Simulation summary

At the PET-OMAD-S (machine-learned potential) level, the GeSiW(100) surface (I4mm) (4.9 Å thick film) shows a surface energy of 2.31 J/m2.
At the DFT-PBE level, the Li2NbO6Ta(11-20) surface (R-3) (5.2 Å thick film) (remark: doubtful: the cells may differ in a second way, such as a distortion that only some of them made, so their differences needn't come from the stated change) shows a surface energy of 0.68 J/m2.
At the vdW-DF-C09 level, the (100) surface of Ti2Cu (I4/mmm) (4.3 Å film) (remark: doubtful: it includes the strain energy of another functional's geometry) shows a surface energy of 2.66 J/m2.
According to PET-OMat-S (machine-learned potential), the (10-10) surface of KBiS2 (R-3m) (6.0 Å film) has a surface energy of 0.65 J/m2.
According to DFT (LDA), the (0001) surface of D019 MgCd3 (P63/mmc) (10.0 Å film) (remark: doubtful: it includes the strain energy of another functional's geometry) has a surface energy of 0.68 J/m2.
At the PET-MAD-S 1.6 (machine-learned potential) level, the ordered AlP0.75As0.25(11-20) surface (R3m) (3.9 Å thick film) shows a surface energy of 0.75 J/m2.
In experiments on SiO2 (phase not stated), the mean surface energy is 0.3 J/m². At the DFT-PBE level, the (110) surface of orthorhombic tridymite (SiO2) (C2221) (13.1 Å film) shows a surface energy of 1.74 J/m2.
According to DFT-PBEsol, the (111) surface of PtIn2 (Fm-3m) (7.3 Å film) has a surface energy of 0.89 J/m2.
At the DFT (LDA) level, the MoN2V(11-20) surface (P63/mmc) (5.6 Å thick film) shows a surface energy of 3.12 J/m2.
According to DFT-PBE, the CuO(101) surface (P42/mmc) (5.1 Å thick film) has a surface energy of 0.45 J/m2.
At the DFT-PBE level, the B20 CoSi(001) surface (P213) (11.0 Å thick film) (remark: doubtful: it includes the strain energy of another functional's geometry) shows a surface energy of 1.89 J/m2.
According to DFT-PBE, the (11-20) surface of Ge2TeSe (R3m) (4.0 Å film) (remark: doubtful: it includes the strain energy of another functional's geometry) has a surface energy of 0.17 J/m2.
At the WC level, the MoSi6W2(100) surface (Fmmm) (9.1 Å thick film) (remark: doubtful: it includes the strain energy of another functional's geometry) shows a surface energy of 2.56 J/m2.
According to DFT-PBEsol, the NiSi2Ti(100) surface (Pmn21) (7.6 Å thick film) has a surface energy of 1.61 J/m2.
At the PET-OMat-S (machine-learned potential) level, the Fe2Ni(110) surface (I4/mmm) (7.0 Å thick film) shows a surface energy of 2.48 J/m2.
According to DFT (r2SCAN), the Ge2Si2TaTi(100) surface (C2) (6.4 Å thick film) has a surface energy of 1.82 J/m2.